DFT results

According to r2SCAN+rVV10, trimethylindium on a clean niobium (110) surface (molecular adsorption, coverage 0.81 nm⁻²) (remark: this method missed its lab check; at best metastable, as a reacted form is lower in r2SCAN+rVV10) has an adsorption energy (negative if bound) of -2.33 eV. According to r2SCAN, one fluorine atom captured by a single vacancy in V (vanadium) (Im-3m, cubic) (F at a site neighboring 5 V) (remark: run without spin, though r2SCAN would give the crystal moments) has a shortest F-V distance of 2.04 Å and a distance of F from the nearest ideal V site (a vacated one) of 1.25 Å. According to r2SCAN, an O atom (bonded to 2 Ga and 1 Zn; 3.47 Å from the defect) at interstitial H (charge +1; as a hydroxyl; nearest metals Ga at 2.4 Å, Zn at 2.6 Å, Ga at 2.7 Å, Zn at 2.9 Å and Ga at 3.1 Å) in amorphous Ga-Zn-O with Ga:Zn = 1:1 (remark: not checked against measurements; a learned potential made the glass; without the cell's charged background, about 0.2 eV higher per unit of positive charge; with the core hole its sign may differ) has an initial-state O 1s binding-energy shift (relative to its element's mean in the defect-free film) of -0.48 eV and an initial-state O 1s binding-energy shift (relative to the same atom without the defect) of 0.04 eV. According to harmonic transition-state theory on RPBE//rev-vdW-DF2, the reaction Ti(N(CH3)2)2Cl2* + Si* → Ti(N(CH3)2)2Cl* + SiCl* on Si/Ti-terminated C54-TiSi2(131) (axes a < b < c) (remark: the saddle has no imaginary mode on a rigid slab; the barrier may be too low, as DFT didn't follow the whole path) has a log10 of the forward rate constant in s⁻¹ (200 °C, per site at unit coverages) of 3.9, a log10 of the forward rate constant in s⁻¹ (300 °C, per site at unit coverages) of 5.8, a log10 of the forward rate constant in s⁻¹ (400 °C, per site at unit coverages) of 7.1 and a log10 of the backward rate constant in s⁻¹ (300 °C, per site at unit coverages) of 1.0.